DFT results

tetragonal AuZnZr2 (No. 99)
functional: HSE06
theoretical band gap Eg: 0.00 eV